First-principles data

## AgCNSe (Pnnm), (010) biaxial strain, ε = -2.4%
r²SCAN results
unit cell dimension a: 7.095 Å
b: 11.52 Å
length of lattice vector c: 4.229 Å
crystallographic density D_x: 4.090 g cm⁻³
average nearest-neighbor distance: 1.581 Å
minimum first-shell distance around N: 1.170 Å

## Pb4S4SeZn (P1)
PET-OMat-S (machine-learned potential) results
E_form: -0.53 eV atom⁻¹

## PdNiCuSn (Pmmm), +2.4% shear strain between [001] and [010]
GGA-PBEsol results
lowest Γ-point phonon frequency excluding acoustic modes (imaginary reported as negative): 114.1 cm⁻¹

## Ge4P4Ru (P1), uniaxial strain ∥ [100]: -2.25%, transverse dimensions constant
GGA-PBEsol results
directionally averaged hole effective mass (harmonic mean): 0.564 m₀
strain energy per atom: 5.685 meV/atom
uniaxial tensile stress (negative in compression): -4.410 GPa

## C7GeSi4 (Amm2)
PET-OMat-S (machine-learned potential) results
remark: doubtful: it includes the strain energy of another functional's geometry
E_form: 0.95 eV atom⁻¹

## NiTaF6 (P4/mmm), P4/mmm order with 67% unlike pairs
GGA-PBEsol results
crystallographic density D_x: 4.538 g cm⁻³
average nearest-neighbor distance: 1.945 Å

## Sr2Ca2Sb2S (I4/mmm), on the lattice of Sr2Ca2Sb2Se
GGA-PBEsol results
computed minimum direct band gap: 1.044 eV

## C2H4N2Te2 (P2_1/c)
rVV10 results
computed band gap E_g: 0.83 eV